- bare Mo(110), reaction [C8H17S]* + MoCl5 → Cl* + [C8H17S]MoCl4* at a full inhibitor layer of 1-octanethiol (bound by OctSH → C8H17S* + ½ H2; 5.9 per nm²), less one molecule per cell,, 1.54 nm² cell: optB88-vdW//r²SCAN+rVV10 (remark: not checked against measurements; the reference layer relaxed to a lower form; the top may be a constrained point on the way into the layer) apparent activation energy relative to the separated reactants -0.32 eV
- a-HfO<sub>2</sub> with a surface OH coverage of 6.7 per nm², reaction O-H* + Ru(tmm)(CO)3 → O-Ru(CO)3(tmm·H)* (Ru(tmm)(CO)3 = tricarbonyl(trimethylenemethane)ruthenium) at a full inhibitor layer of ethanol (bound by EtOH + OH* → C2H5O* + H2O; 5.9 per nm²), less one molecule per cell,, 1.19 nm² cell: rev-vdW-DF2//r²SCAN+rVV10 (remark: not checked against measurements; from a constrained structure, not a true saddle; one patch of a glass that a learned potential made) apparent activation energy relative to the separated reactants 1.93 eV, activation energy E<sub>a</sub> referenced to the adsorbed state 2.42 eV, inhibitor-induced shift in transition-state energy (inhibited minus uninhibited surface, each at its best site) 1.39 eV
- a-Al<sub>2</sub>O<sub>3</sub> with a surface OH coverage of 7.2 per nm², reaction O-[C3H9Si]* + MoO2Cl2 → O-MoO2Cl* + [C3H9Si]Cl at a full inhibitor layer of chlorotrimethylsilane (bound by SiMe3Cl + H* → SiC3H9* + HCl; 2.7 per nm²), less one molecule per cell,, 1.11 nm² cell: rev-vdW-DF2//r²SCAN+rVV10 (remark: not checked against measurements; one patch of a glass that a learned potential made; the slab has a lower form) apparent activation energy relative to the separated reactants 0.29 eV, activation energy E<sub>a</sub> referenced to the adsorbed state 1.21 eV, reaction energy before product desorption, relative to the separated reactants -0.54 eV, reaction energy between isolated reactants and isolated products -0.12 eV
- Si(111) whose top-layer Si atoms each carry one H, etch step (*Si)GeCl3 + H(g) → *Si• + GeHCl3(g) (H• breaking the last Ge-Si back bond, from the Ge side), 1.15 nm² cell: HSE06-D3(BJ)//r²SCAN+rVV10 (remark: this method missed its lab check on barriers; semilocal DFT tends to lower or remove radicals' barriers; the saddle covers only a later part of the step) E<sub>TS</sub> relative to the separated reactants 0.01 eV
- bare TiN(100) surface, reaction TiCl4 → TiCl3* + Cl* at a full inhibitor layer of butanethiol (bound by BuSH → C4H9S* + ½ H2; 5.6 per nm²), 1.78 nm² cell: rev-vdW-DF2//r²SCAN+rVV10 (remark: not checked against measurements; from a constrained structure, not a true saddle; the inhibitors move aside, over an unknown barrier; the reference layer relaxed to a lower form; the top may be a constrained point on the way into the layer) apparent activation energy relative to the separated reactants 2.48 eV, inhibitor-induced shift in transition-state energy (inhibited minus uninhibited surface, each at its best site) 5.09 eV
- bare W(110), reaction MoCl5 → MoCl4* + Cl* at a full inhibitor layer of trichloro(propyl)silane (bound by Si(nPr)Cl3 → SiC3H7* + 3 Cl*; 1.3 per nm²), less one molecule per cell,, 1.48 nm² cell: optB88-vdW//r²SCAN+rVV10 (remark: not checked against measurements; the inhibitors move aside, over an unknown barrier) apparent activation energy relative to the separated reactants -6.32 eV, inhibitor-induced shift in transition-state energy (inhibited minus uninhibited surface, each at its best site) -0.33 eV
- 4H-SiC(000-1) with bilayer-height steps and H termination away from the reaction site, reaction SiCl4(g) → SiCl3* + Cl* (dissociative adsorption) at two neighbouring atoms of a step's edge (bare Si and bare Si), 2.62 nm² cell: r²SCAN+rVV10 (remark: this method missed its lab check on barriers; a spin crossing wasn't calculated; a structure isn't fully relaxed; its electronic state is in doubt) TS energy vs. separated reactants 0.09 eV
- a-SiO<sub>2</sub> with OH:Si = 1:6 (Si<sub>36</sub>O<sub>75</sub>H<sub>6</sub> cell), reaction Si-OH + HCl → Si-Cl + H2O of one molecule with one Si-OH bond, at one 1.62 Å bond picked for a low product, with the attacked Si bonded to 4 O, and the leaving O to 1 H and 1 Si at an angle of 124° to the bond: r²SCAN on r²SCAN+rVV10 geometries (remark: barely checked against measurements; the glass is a bond-switching model; probably about 0.2 eV too low, to judge by coupled cluster on molecules) TS energy (relative to the isolated molecule and bare glass) 1.07 eV, barrier height from the molecule's lowest-energy configuration adjacent to the bond 1.08 eV